* m-hafnium oxide, Ti-on-Hf substitution, charge -2, spin 1, about C1 symmetry, nucleus: Hf with 7 O at 2.06 to 2.25 Å, 4.02 Å from the atom with the most spin: hybrid DFT (HSE06) (remark: hardly checked against measurements for such a metal; the isotropic part lacks core polarization) ¹⁷⁷Hf HFC principal value A_ii (lowest in magnitude) 2.02 MHz, ¹⁷⁷Hf A-tensor eigenvalue of intermediate magnitude 2.07 MHz, ¹⁷⁷Hf principal hyperfine coupling constant (largest in magnitude) 2.60 MHz
* zircon-type hafnium silicate, Si vacancy, charge -3, spin 1/2, about Cs symmetry, nucleus: Hf with 8 O at 1.97 to 2.42 Å, 2.13 Å from the atom with the most spin: hybrid DFT (HSE06) (remark: this charge is never the stable one; the isotropic part lacks core polarization) ¹⁷⁷Hf HFC principal value A_ii (lowest in magnitude) -0.34 MHz, ¹⁷⁷Hf A-tensor eigenvalue of intermediate magnitude -1.16 MHz, ¹⁷⁷Hf principal hyperfine coupling constant (largest in magnitude) 3.67 MHz
* HfZrO4 (Pc), C on O's site, polar orthorhombic phase, Hf and Zr in alternate (001) planes, charge -1, spin 1/2, on the O site with 2 Hf and 2 Zr at a mean 2.19 Å, about C1 symmetry, nucleus: Hf with 6 O at 2.08 to 2.31 Å and 1 C at 2.23 Å, 2.23 Å from the atom with the most spin: hybrid DFT (HSE06) (remark: this charge is never the stable one; the isotropic part lacks core polarization) ¹⁷⁷Hf HFC principal value A_ii (lowest in magnitude) 67.0 MHz, ¹⁷⁷Hf A-tensor eigenvalue of intermediate magnitude 68.1 MHz, ¹⁷⁷Hf principal hyperfine coupling constant (largest in magnitude) 102 MHz
* corundum (alumina), Hf-on-Al substitution, charge 0, spin 1/2, about C3 symmetry, nucleus: Hf with 6 O at 2.02 to 2.17 Å, part of the defect and with the most spin: hybrid DFT (HSE06) (remark: hardly checked against measurements for such a metal; the orbital term is left out, and may be large; the isotropic part lacks core polarization) ¹⁷⁷Hf HFC principal value A_ii (lowest in magnitude) 62.5 MHz, ¹⁷⁷Hf A-tensor eigenvalue of intermediate magnitude 62.5 MHz, ¹⁷⁷Hf principal hyperfine coupling constant (largest in magnitude) 118 MHz